Simulation summary

wurtzite GaN, phosphorus-on-nitrogen substitution complexed with a fluorine-on-nitrogen substitution, charge +1, spin 1/2, about C1 symmetry, nucleus: Ga with 3 N at 1.91 to 1.94 Å, 2.96 Å from the atom with the most spin by HSE06 (remark: this charge is never the stable one; the isotropic part lacks core polarization) => isotropic ⁶⁹Ga hyperfine coupling a 356 MHz, axial ⁶⁹Ga hyperfine coupling b (A∥ = a + 2b) 40.1 MHz
beta-Ga2O3, nitrogen-on-oxygen substitution complexed with a lithium-on-gallium substitution, charge +2, spin 1/2, on the Ga site with 4 O at a mean 1.84 Å and the O site with 3 Ga at a mean 1.87 Å, about C1 symmetry, nucleus: Ga with 3 O at 1.80 to 1.86 Å and 1 N at 2.06 Å, 2.06 Å from the atom with the most spin by PBEsol on HSE06 geometries (remark: the isotropic part lacks core polarization) => isotropic ⁶⁹Ga hyperfine coupling a 26.0 MHz, axial ⁶⁹Ga hyperfine coupling b (A∥ = a + 2b) 8.15 MHz